Simulation summary

Q: What does r²SCAN with spin–orbit coupling give for ReB2-type MnB2?
A: The local orbital moment on Mn for spin quantisation along the c axis is 0.006 μB and the orbital moment μL of Mn with magnetisation parallel to [120] is 0.002 μB.